{"formula": "Ge₆Se₇S₅", "sg": "P1", "xc": "PBEsol+D3(BJ)", "remark": "doubtful: it includes the strain energy of another functional's geometry", "excess enthalpy over a mechanical mixture of Fdd2 GeSe₂ and Fdd2 GeS₂ [meV/atom]": -2.075}